Calculated properties

Crystal, System, Theory, Remark, Result
interstitial B at the Σ5 (210)[001] symmetric tilt grain boundary in CsCl-type NiAl, 1.36 solute atoms per nm², r²SCAN, -, shortest B-Ni contact 2.06 Å; shortest B-Al contact 2.17 Å; Bader charge on the boron solute -1.31 e; change in grain boundary normal expansion with respect to the clean boundary 0.06 Å
B on the Si site at the (101) twin boundary in MnP-type NiSi, segregant areal density 1.98 nm^-2, r²SCAN, a lower structure may exist, shortest B-Ni contact 2.07 Å; shortest B-Si contact 2.54 Å; Bader charge on the boron solute -0.19 e; change in grain boundary normal expansion with respect to the clean boundary -0.10 Å